## Al$_{2}$B$_{3}$N$_{5}$ [C2], (100) face, 9.4 Å thick
HSE06@PBE results
electron affinity χ: 1.6 eV